Calculated properties

LAK predicts that tetragonal Mn2Fe4CoNi (P4mm, tetragonal) (remark: doubtful: it includes the strain energy of another functional's geometry) has an energy of mixing from MnFe2Co and MnFe2Ni in the P4mm structure of -11.72 meV/atom.